Computed values

* MoSeTe (space group P-6m2): DFT-LDA mean electron effective mass 0.73 electron masses
* W3MoS8 (space group Imm2): PBE+D3(BJ) (remark: doubtful) mean electron effective mass 0.55 electron masses